Simulation summary

1. Al4PAs2Sb(100) (I-42m), d_slab = 5.7 Å: PBEsol+D3(BJ) electron affinity 5.10 eV
2. Hf2TiTe6, Ti_{Te}^× (next to 3 Hf) in a sheet, relative to the pure elements, supercell of 27 atoms: GGA-PBEsol formation energy 3.66 eV
3. Mg2Y2Cu(100) (Ibam), d_slab = 9.5 Å: HSE (remark: doubtful: it includes the strain energy of another functional's geometry) surface energy 1.13 J/m²
4. Ta8In2SnPbC4 (Imm2): BEEF-vdW (remark: doubtful: it includes the strain energy of another functional's geometry) formation energy -0.29 eV per atom
5. Cs3TlCd2Ti2O8 (P-4): r²SCAN volume 19.8 Å³ per atom
6. Ag4Pd2InSb (Immm): HSE (remark: doubtful: the cell and its end members may not have kept one structure) energy of mixing from Ag6InSb and Pd6InSb in the I4/mmm structure -35.04 meV/atom
7. Ba2Pd6BAs (R-3m), P_{B}, 1 of 4 replaced: TM (remark: doubtful: it includes the strain energy of another functional's geometry) substitution energy -1.04 eV
8. Cu2GeSe3(100) (Cmc2_1), d_slab = 5.8 Å: r²SCAN ionization potential 5.17 eV
9. Mg3RuRh2Sn3 (P-62m), V_{Mg}^×, supercell of 27 atoms: r²SCAN density of states within about 0.4 eV of the Fermi level 0.490 states/eV per atom
10. CaLaSi2(001) (Cmcm), d_slab = 13.1 Å: BLYP (remark: doubtful: it includes the strain energy of another functional's geometry) surface energy 0.70 J/m²
11. Zr4N5 (C2/m): rMS-RPBEl density of states within about 0.2 eV of the Fermi level 0.215 states/eV per atom
12. ZrTi2N3 (P-3m1), V_{N}^× (site 2 of 4), relative to the pure elements, supercell of 48 atoms: GGA-PBEsol formation energy 2.81 eV
13. SrPdRhGe2 (I-4m2), Ge_{Pd}^×, supercell of 25 atoms: GGA-PBEsol density of states within about 0.4 eV of the Fermi level 0.526 states/eV per atom
14. V5Mo (P-3m1), W substituting for V (site 1 of 3), 1 in 30: HSE (remark: doubtful: it relaxed to a cell whose proportions differ from the given one's by over 8%) density of states within about 0.4 eV of the Fermi level 0.871 states/eV per atom
15. VW2GeSi5 (I4mm), neutral Ge-on-Si antisite (site 3 of 5), 36-atom cell: r²SCAN density of states within about 0.4 eV of the Fermi level 0.246 states/eV per atom
16. Hf3ZrTi2N6 (P1), V_{N}^× (next to 2 Hf, 2 Ti and 2 Zr), supercell of 36 atoms: r²SCAN mean outward shift of the defect site's first shell of neighbours 0.037 Å, largest shift of a host atom 0.073 Å
17. Zr3NbN3(010) (Cmcm), d_slab = 9.0 Å: PET-OMat-S (machine-learned potential) surface energy 1.39 J/m²
18. Ba2MgAsSb(100) (Cmc2_1), d_slab = 9.5 Å: r²SCAN electron affinity 2.55 eV
19. Co6Ga5Ge (Cmmm), (010) surface, 6.0 Å film: GGA-PBEsol work function 4.96 eV
20. YZr2Zn9 (R-3m): MACE-MPA-0 (machine-learned potential) formation energy -0.31 eV per atom
21. CuAl2O4 (Fddd), Ge_{Cu}, 1 of 4 replaced: HSE (remark: doubtful: the cells may differ in a second way, such as a distortion that only some of them made, so their differences needn't come from the stated change) substitution energy -0.85 eV
22. Rb2ScAlF4Cl4 (I4/mmm): DFT-LDA (remark: doubtful) mean electron effective mass 7.32 electron masses
23. Cs2CaClI3(010) (Immm), d_slab = 6.0 Å: SevenNet-l3i5 (machine-learned potential) surface energy 0.05 J/m²
24. Ta2Fe3Co, slab cut parallel to the (10-10) plane, thickness: approx. 12 Å, indexing: ordered cell, substitution: Mo for outermost Fe: GGA-PBEsol work function 4.26 eV
25. ordered Ta5Ge2.5Si0.5 (F222), Zr_{Ta} (4-fold site), 1 of 20 replaced: r²SCAN lattice constant a 9.384 Å, lattice constant b 9.391 Å, lattice constant c 12.01 Å, mean distance from the doped site to its 4 nearest neighbours 2.607 Å, change in volume per atom 0.852 %
26. NaBi2TaO6 (R3), W_{Ta}, 1 of 4 replaced: BEEF-vdW (remark: doubtful: it includes the strain energy of another functional's geometry) substitution energy 3.72 eV
27. Ba3Zn2Sn2Pb2 (Cm): PET-OMAD-S (machine-learned potential) formation energy -0.48 eV per atom
28. NaGaGeO4 (I-4), V_{Ge}^×, supercell of 35 atoms: r²SCAN net spin moment of the cell 4 μB, largest spin moment on one atom 0.847 μB
29. KHS (Pmc21): G0W0+BSE binding energy of the lowest direct exciton 1.453 eV, energy of the lowest bright exciton 4.631 eV, onset of strong absorption (10 per μm) 4.476 eV, reflectance at 589 nm 5.235 %, refractive index at 589 nm 1.593
30. HfTiInAl (P4mm), Zr substituting for Hf, 1 in 8: r²SCAN substitution energy -0.25 eV
31. RbI3 (Pnma), (001) surface, 14.7 Å film: GGA-PBEsol surface energy 0.10 J/m²
32. In6Ga2As5Sb3 (Cm), P_{Sb} (site 2 of 3), 1 of 6 replaced: PET-OMAD-S+D3(BJ) (machine-learned potential) substitution energy -0.18 eV